Computed values

GaY3N (Pm-3m, No. 221) by DFT-LDA => density of states within about 0.2 eV of the Fermi level 0.340 states/eV per atom, shear modulus (Hill average) 74.13 GPa, Young's modulus (Hill average) 179.5 GPa, elastic constant C11 224.7 GPa, elastic constant C12 42.62 GPa, elastic constant C44 64.59 GPa
Pt3Cd2Si (R-3m, No. 166) by r2SCAN meta-GGA (remark: without LO-TO splitting) => highest zone-center phonon 328 cm⁻¹
MgCd2SSe2 (P3m1) by PET-OMat-S (machine-learned potential) (remark: without LO-TO splitting) => highest zone-center phonon 261 cm⁻¹
Zn2MgTe3 (Cmc21, No. 36) by DSH => computed smallest direct gap 2.999 eV
TiHf2Se6 (R-3, No. 148), -1.5% equibiaxial strain in (0001) by vdW-DF3-opt1 => density of states within about 0.2 eV of the Fermi level 0.128 states/eV per atom
Zn2PdY3 (P-3m1, No. 164) by DFT (PBEsol) => density of states within about 0.2 eV of the Fermi level 0.572 states/eV per atom, shear modulus (Hill average) 36.40 GPa, Young's modulus (Hill average) 94.47 GPa, elastic constant C11 130.6 GPa, elastic constant C12 56.56 GPa, elastic constant C13 47.57 GPa
Zn2GeSiSb4 (I-4) by mBEEF => hole mass (harmonic mean over directions) 0.074 m_e
InLaS2 (Pmma, No. 51) by DFT (PBEsol) => formation energy -1.11 eV per atom